r2SCAN+rVV10 gives a free-standing (101) film of 6 cation layers cut from rutile (P42/mnm) TiO2 (2×1 cell, with 3 H2O taken up on each face per 50 Å² cell) (remark: not checked against measurements; these methods wrongly put other TiO2 phases below rutile) an E − E(bulk P42/mnm rutile + free H2O) at 0 K of 13.4 meV per cation.